Calculated properties

compound; symmetry; functional; energy per atom referenced to the I41md structure [meV/atom]
ZrTe; P63mc; PBEsol; 600.7